Calculations on tetragonal SnCu₂Ag (space group P4mm, tetragonal) with PBEsol yield an energy of formation of 0.09 eV/atom.

Calculations on Sr2RuRhFe2Si4 (space group C222) with r2SCAN yield an energy of formation of -0.51 eV/atom.

Calculations on Ni5ZnSe (space group P4/mmm) with r2SCAN+rVV10 yield an energy of formation of -0.12 eV/atom.

With LDA, we obtain for tetragonal Al₅PtIr₄ (space group P4/mmm, tetragonal) (remark: doubtful: it includes the strain energy of another functional's geometry) an energy of formation of -0.93 eV/atom.

With r2SCAN+SOC, we obtain for tetragonal In₂ZnLaMg (space group I4̄m2, tetragonal) an energy of formation of -0.44 eV/atom.

Calculations on hexagonal IrTiSc (space group P6̄2m, hexagonal) with r2SCAN yield an energy of formation of -0.82 eV/atom.

Calculations on tetragonal MgCaS₂ (space group P4/mmm, tetragonal) with r2SCAN yield an energy of formation of -1.99 eV/atom.

Calculations on Ag4OBrI (space group I4mm) with SevenNet-l3i5 (machine-learned potential) yield an energy of formation of -0.17 eV/atom.

Calculations on rhombohedral ZnNiLa₂ (space group R3m, rhombohedral) with MACE-MPA-0 (machine-learned potential) (remark: doubtful: it relaxed to a cell whose proportions differ from the given one's by over 8%) yield an energy of formation of -0.25 eV/atom.

With r2SCAN, we obtain for monoclinic Sn₃CdPb₂Se₆ (space group C2/m, monoclinic) an energy of formation of -0.53 eV/atom.

Calculations on Ta3Nb2Rh (space group P4/mmm) with r2SCAN+SOC yield an energy of formation of -0.20 eV/atom.

With PBEsol, we obtain for TiCu2 (space group Cmcm) an energy of formation of -0.13 eV/atom.

Calculations on RuIn3 (space group P42/mnm) with PBEsol yield an energy of formation of -0.15 eV/atom.

With MS1, we obtain for monoclinic Bi₂As₃P₃S₁₂ (space group Pm, monoclinic) (remark: doubtful: it includes the strain energy of another functional's geometry) an energy of formation of -0.04 eV/atom.

With HSE06, we obtain for SrRuFeB2 (space group I-4m2) an energy of formation of -0.23 eV/atom.

Calculations on trigonal Si₂SeS₃ (space group P3̄m1, trigonal) with RPA@r2SCAN yield an energy of formation of -0.66 eV/atom.